Simulation summary

Task: estimate the GGA-PBEsol result for InGaAsN (I2_12_12_1, no. 24).
Answer: mixing energy relative to InGaAs2 and InGaN2 in the P-4m2 structure 116.1 meV/atom